Simulation summary

Ti4InMgC2 (titanium indium magnesium carbide) (P-6m2) by PET-MAD-S 1.6 (machine-learned potential) → shear modulus (Hill average) 77.40 GPa, Young's modulus (Hill average) 187.8 GPa, elastic constant C11 237.3 GPa, elastic constant C12 51.52 GPa, elastic constant C13 50.46 GPa, elastic constant C33 203.7 GPa
Sr-Mg-Cu compound SrMg3Cu2 (P6/mmm) by PET-OMat-S (machine-learned potential) → shear modulus (Hill average) 20.03 GPa, Young's modulus (Hill average) 51.31 GPa, elastic constant C11 59.04 GPa, elastic constant C12 22.36 GPa, elastic constant C13 31.96 GPa, elastic constant C33 61.96 GPa
CaMn2Sn2 (I4/mmm) by PET-OMat-S (machine-learned potential) → shear modulus (Hill average) 19.41 GPa, Young's modulus (Hill average) 49.85 GPa, Poisson's ratio (Hill average) 0.284, longitudinal speed of sound in a polycrystal 3.417 km/s, transverse speed of sound in a polycrystal 1.876 km/s, elastic Debye temperature 217.9 K
Mg2AsCl (P4/mmm) by PET-MAD-S 1.6 (machine-learned potential) → shear modulus (Hill average) 37.41 GPa, Young's modulus (Hill average) 92.19 GPa, elastic constant C11 92.40 GPa, elastic constant C12 30.72 GPa, elastic constant C13 29.79 GPa, elastic constant C33 167.1 GPa